Q: What does r²SCAN+rVV10//rev-vdW-DF2 give for the reaction CH₃C(CH₂)CC(CH₂)CH₃* + O* → CH₃C(CH)CC(CH₂)CH₃* + OH* on the Ru(10-11) surface (remark: not checked against measurements)?
A: The ΔE_rxn (species adsorbed separately) is -0.06 eV.

Q: What does r²SCAN+rVV10 give for the reaction Si-OH + HF → Si-F + H2O of one molecule with one Si-OH bond in amorphous SiO2 with one OH group to six Si (modelled as Si36O75H6) (lowest found in a search over such bonds) (remark: this method missed its lab check on reaction energies; the glass is a bond-switching model)?
A: The energy of reaction (referenced to the free gas and pristine glass, with the byproduct desorbed to the gas phase, negative when favorable) is -0.38 eV.

Q: What does optB88-vdW//r²SCAN+rVV10 give for the reaction Ru(tmm)(CO)3 → Ru(tmm)(CO)2* + CO* (Ru(tmm)(CO)3 = tricarbonyl(trimethylenemethane)ruthenium) at a full inhibitor layer of trichloro(propyl)silane (bound by Si(nPr)Cl3 → SiC3H7Cl2* + Cl*; 1.7 per nm²) on clean (100) surface of TiN (slab cell with a surface area of 1.78 nm²) (remark: not checked against measurements)?
A: The adsorbed-product state energy with respect to the isolated reactants is -0.62 eV.

Task: estimate the optB88-vdW//r²SCAN+rVV10 result for the reaction O-H* + SiH3(nBu) → O-SiH2(nBu)* + H2 (SiH3(nBu) = butylsilane) on amorphous SiO₂ with 4.1 OH/nm² (slab cell with a surface area of 1.45 nm²) (remark: not checked against measurements; one patch of a glass that a learned potential made; the slab has a lower form).
Answer: adsorbed-product state energy with respect to the isolated reactants -1.68 eV, reaction energy from the separated reactants to the separated products -1.63 eV and gaseous product desorption energy 0.05 eV

Task: estimate the RPBE//r²SCAN+rVV10 result for the reaction O-H* + Si2Cl6 → O-Si(SiCl3)Cl2* + HCl (first ligand exchange; SiCl3 = trichlorosilyl) on hydroxylated monoclinic HfO2(001), with 7.6 bridging OH per nm² (1.06 nm² cell) (remark: not checked against measurements; other bonds change too).
Answer: reaction energy from separated reactants to separated products 0.30 eV, E_rxn with the gaseous product still adsorbed, relative to the separated reactants 1.03 eV and ΔE_des of the gaseous product -0.73 eV

Task: estimate the r²SCAN+rVV10 result for the reaction HfI4 → HfI3* + I* on amorphous MoO3 with 4.1 OH per nm² (a model of molybdenum's native oxide) (1.46 nm² cell) (remark: not checked against measurements; one patch of a glass that a learned potential made; the path is probably at a poor site).
Answer: adsorbed-product state energy with respect to the isolated reactants -1.32 eV

Q: What does r²SCAN+rVV10//rev-vdW-DF2 give for loss of one Br atom from adsorbed TiBr₄ to the surface, forming TiBr₃* and Br*, on Si-terminated TiSi₂ (C54) (111) (remark: this method puts whole depositions too far uphill)?
A: The ΔE_rxn (species adsorbed separately) is -0.18 eV.

Task: estimate the r²SCAN+rVV10 result for the etch step (*Si)2GeF2 → the surface without it + GeF2(g) (GeF2 leaving; once the site has reacted with 1 F2) on Si0.5Ge0.5(100)-(2×1), with one F on each dimer atom (at a site where one Ge atom starts bonded to F at 1.72, F at 1.77, Si at 2.39, Si at 2.40 Å, 1.22 nm² cell) (remark: this method missed its lab check on desorption; one random arrangement of the alloy).
Answer: reaction energy including product desorption 2.54 eV and energy change on desorption of the gaseous product 0.89 eV

Q: What does HSE06-D3(BJ)//r²SCAN+rVV10 give for the reaction Cl* + H* → HCl(g) (recombinative desorption) at two neighbouring rebonded atoms at a step's foot (Si-Cl and Si-H) on otherwise Cl-covered Si(001)-2×1 with rebonded SB steps (4.73 nm² cell) (remark: not checked against measurements)?
A: The ΔE_rxn (separated products) is 3.13 eV, the reaction energy ΔE before by-product desorption, products adsorbed is 2.85 eV and the ΔE_des of the gaseous product is 0.28 eV.

Task: estimate the r²SCAN+rVV10//rev-vdW-DF2 result for the reaction CH3CH(C)NCHCNCCH2* + O* → CH3CH(C)NCHCNCCH* + OH* on Ni(111) (remark: not checked against measurements).
Answer: ΔE_rxn (species adsorbed separately) -0.07 eV

Q: What does r²SCAN+rVV10//rev-vdW-DF2 give for decomposition of adsorbed MoO(OH)I₂ to adsorbed MoOI₂ and adsorbed OH on the Mo(321) surface (remark: this method puts whole depositions too far uphill; a bond is so stretched that an adsorbate may be little more than its pieces)?
A: The ΔE_rxn (species adsorbed separately) is -0.72 eV.

Q: What does optB88-vdW//rev-vdW-DF2 give for the reaction HF* → F* + H* on Al-terminated Al3Ta(110) (remark: not checked against measurements)?
A: The ΔE_rxn (species adsorbed separately) is -1.43 eV.

Q: What does rev-vdW-DF2 on r²SCAN+rVV10 geometries give for the reaction Y-O + HF → Y-F + H-O of one molecule with one Y-O bond in amorphous Y2O3 (mean over 3 typical bonds) (remark: the same calculation in r2SCAN+rVV10 missed its lab check on reaction energies; a learned potential made the glass; the search is unsure in glasses with a metal; at some sites the attacked bond doesn't fully break)?
A: The reaction energy ΔE referenced to the isolated molecule and the bare glass, negative if favorable is -0.86 eV.

Q: What does optB88-vdW//rev-vdW-DF2 give for the reaction NHNH* → 2 NH* on Ir(211) (remark: not checked against measurements)?
A: The ΔE_rxn (species adsorbed separately) is -1.07 eV.

Task: estimate the r²SCAN+rVV10//rev-vdW-DF2 result for the reaction W(N(CH3)2)2* + O* → W(CH3NCH2)(N(CH3)2)* + OH* on W(110) (remark: this method puts whole depositions too far uphill).
Answer: ΔE_rxn (species adsorbed separately) 0.49 eV

Q: What does rev-vdW-DF2//r²SCAN+rVV10 give for the reaction Ge2H6(g) → GeH3* + GeH3* (dissociative adsorption) at the two atoms of one dimer (bare Ge and bare Ge) on otherwise H-terminated Ge(001)-(2×1) (lateral cell area of 2.56 nm²) (remark: not checked against measurements; other bonds change too; the product isn't quite the equation's)?
A: The overall reaction energy, from the separated reactants to the product is -0.41 eV.